Calculated properties

r2SCAN+rVV10 with HSE06 band edges run on tungsten sulfoselenide (space group P6̄m2), Hᵢ, in the growth that favours it most finished: formation energy with Fermi level in mid gap = 1.38 eV
r2SCAN with HSE06 band edges run on Sc₆WO₁₂ (scandium tungsten oxide) (space group R3̄), Hᵢ, in the growth that favours it most finished: formation energy with Fermi level in mid gap = 0.38 eV